{"compound": "Si(100)-(2×1):H with one H per dimer atom", "system": "etch step (*Si)2(*SiH)CH + H(g) → (*Si)2CH2 + *SiH• (H• breaking the C-Si dimer bond, from the C side; C in place of the reacting Si atom), A_cell = 1.18 nm²", "method": "r2SCAN+rVV10", "interatomic distance between the newly bonded C and H atoms in the product [Å]": 1.10}